DFT results

Within r2SCAN, SrCa2F6 (P-3m1) is found to have a mean atomic volume of 14.3 Å3/atom.
Within r2SCAN, monoclinic ordered Si<sub>0.5</sub>Ge<sub>2.5</sub>Sb<sub>4</sub> (Pm) is found to have a mean atomic volume of 33.6 Å3/atom.
Within PBE, orthorhombic calcium titanium tin oxide (Ca<sub>2</sub>TiSnO<sub>6</sub>) (Pmm2) is found to have a mean atomic volume of 13.1 Å3/atom.
monoclinic LiV<sub>2</sub>P<sub>2</sub>O<sub>8</sub> (P2<sub>1</sub>) was studied in PBE+U, where its mean atomic volume equals 11.4 Å3/atom.
Within PBEsol, orthorhombic niobium manganese boride (NbMnB<sub>4</sub>) (Pmmm) is found to have a mean atomic volume of 8.4 Å3/atom.
Within LDA, rhombohedral Li<sub>2</sub>PTaO<sub>6</sub> (R3) is found to have a mean atomic volume of 9.2 Å3/atom.
Within r2SCAN, trigonal Cd-Mg-Bi compound CdMg<sub>2</sub>Bi<sub>2</sub> (P-3m1) is found to have a mean atomic volume of 28.7 Å3/atom.
Within PBE, ZrTa (P4/mmm) is found to have a mean atomic volume of 20.5 Å3/atom.